| Formula | Symmetry | Functional | Remark | Highest zone-center phonon frequency [cm⁻¹] |
|---|---|---|---|---|
| MgCdZn2S4 | Amm2 | PBEsol | without LO-TO splitting | 348 |